Calculated properties

Task: estimate the r2SCAN+D3(BJ)-ATM result for RbMgSbBr6 [P312].
Answer: formation energy -1.49 eV per atom

Task: estimate the r2SCAN+rVV10 result for Ru5Ni [P4/mmm] (on the lattice of Fe5Ni).
Answer: density of states within about 0.2 eV of the Fermi level 0.953 states/eV per atom